Calculated properties

Compound  Case  Theory  Remark  ¹⁷O quadrupole coupling constant (C_Q) [MHz]  Electric-field-gradient (EFG) asymmetry η
amorphous InGaZnO4  O atom (neighbours Zn at 2.07 Å (which has 4 O), In at 2.20 Å (5 O), In at 2.29 Å (5 O), In at 2.36 Å (5 O); 2.4 Å from the defect) at an O vacancy holding one H (charge -1; as H on metal; the missing O was bonded to 3 In; nearest metals In at 1.9 Å, In at 2.0 Å, In at 2.2 Å, Zn at 3.0 Å and In at 3.1 Å)  HSE06 on r2SCAN geometries  such values missed their lab check; a learned potential made the glass; it may ionize in a larger cell; metals trap two of the electrons, and in HSE06 such forms are almost never as stable as charge +1  4.87  0.48